Simulation summary

optB88-vdW predicts that YScAlN3 (Imm2) has a volume per atom of 11.7 Å³/atom. GGA-PBE predicts that LaBiAl2O6 (I-42m) has a unit cell dimension a of 5.376 Å, a c lattice constant of 7.692 Å, a ρ of 7.438 g/cm^3 and an avg. NN distance r_NN of 2.039 Å. GGA-PBE gives Mg8Sc2Fe (P4/mmm) a total magnetic moment per atom of 0.13 μ_B/atom. MACE-MPA-0+D3(BJ) (machine-learned potential) predicts that ScAl3O6 (Cm) (remark: without LO-TO splitting) has a highest Γ-point phonon frequency of 908 cm-1. rigid-ion Morse (force field) gives Mg6ZnO7 (R-3m) (-1% uniaxial strain along [11-20]) a volume per atom of 9.4 Å³/atom. RPBE predicts that In3Ga5Sb8 (P3m1) has a computed E_gap of 0.00 eV. PET-OMat-S+D3(BJ) (machine-learned potential) gives wurtzite CdSe (P6_3mc) (+1% uniaxial strain along [0001]) a strain energy of 0.523 meV/atom and a uniaxial stress (+ tensile, − compressive) of 0.583 GPa. GGA-PBE gives ScGeSbTe4 (I-4m2) (+1.5% biaxial strain in the (001) plane, other dimensions held) an avg. in-plane stress (+ = tension) of 1.817 GPa. GGA-PBE predicts that LaSnRuTiO6 (F-43m) has a ρ of 6.748 g/cm^3, an avg. NN distance r_NN of 2.126 Å, a unit cell dimension a of 7.909 Å and a Ru-site bond length averaged over the 6 nearest neighbours of 2.002 Å. optB88-vdW predicts that Hf2Mo2Se5Te3 (P3m1) (remark: doubtful: it includes the strain energy of another functional's geometry) has a formation energy from the elements of -0.64 eV atom⁻¹. MACE-MPA-0+D3(BJ) (machine-learned potential) predicts that GaAlNP (P3m1) (-1% uniaxial strain along [11-20]) has a volume per atom of 15.2 Å³/atom. r2SCAN meta-GGA gives YCoGa5 (P4/mmm) a volume per atom of 16.9 Å³/atom. HSE06@PBE predicts that HfSnO4 (P2_1/c) has a computed E_g^dir of 4.364 eV. GGA-PBEsol gives Mg2TlAlI8 (Cmmm) a unit cell dimension a of 9.688 Å, a b-axis length of 10.09 Å, a c lattice constant of 9.001 Å, a ρ of 4.887 g/cm^3 and an avg. NN distance r_NN of 2.864 Å. GGA-PBEsol gives NiIn4 (Ccce) (+2% biaxial strain in the (001) plane) a DOS within ~0.4 eV of E_F of 0.496 states/eV per atom. DFT-LDA gives Sn3S2Se (P-3m1) a formation energy from the elements of -0.45 eV atom⁻¹. r2SCAN meta-GGA gives ScLaInAlO6 (R3) (remark: doubtful) a harmonic mean of the directional hole effective masses of 2.087 m_0. r2SCAN meta-GGA gives Ba2STe (R-3m) (-1.5% biaxial strain in the (0001) plane) an out-of-plane strain ε_⊥ for the (0001) orientation of 1.387 %. MS2 predicts that BaAl2PbO6 (P4/mmm) (remark: doubtful: it includes the strain energy of another functional's geometry) has a formation energy from the elements of -2.33 eV atom⁻¹. r2SCAN meta-GGA gives Ba3HfTi2O9 (Pmm2) (+0.8% uniaxial strain along [010]) a strain energy of 0.608 meV/atom and a uniaxial stress (+ tensile, − compressive) of 1.986 GPa. GGA-PBEsol gives InGa4 (P4/nbm) a c lattice constant of 6.324 Å, a ρ of 6.505 g/cm^3 and an avg. NN distance r_NN of 2.692 Å. rVV10 gives As5SbSe2Te7 (P3m1) a volume per atom of 29.0 Å³/atom. MACE-MPA-0+D3(BJ) (machine-learned potential) gives Ce2SnO6 (P-3m1) a formation energy from the elements of -2.99 eV atom⁻¹. GGA-PBE gives GeSi7C8 (R3m) a unit cell dimension a of 3.115 Å, a c lattice constant of 61.14 Å, a ρ of 3.542 g/cm^3, an avg. NN distance r_NN of 1.900 Å, a minimum distance from Ge to its nearest neighbors of 1.935 Å and a largest Ge–ligand distance in the first coordination shell of 2.003 Å.